DFT results

Compound  Case  Functional  Remark  Substrate workfunction (WF) before SAM deposition [eV]
clean Ir(111)  ordered monolayer of the phosphonic acid C12H27O3P (R-PO(OH)2 → RPO3* + H2, R = dodecyl), molecules packed at 4.49 per nm², 2 to a cell  BEEF-vdW on rev-vdW-DF2 geometries  not checked against measurements  5.72